Q: What does DFT (r2SCAN) give for the zinc silicate (010) surface [Pbam] (14.0-Å-thick slab)?
A: The CBM depth below vacuum is 3.19 eV.

Q: What does DFT (r2SCAN) give for Ag3Co [Pm-3m] (remark: not the ground state)?
A: The magnetization M is 0.45 μB per atom.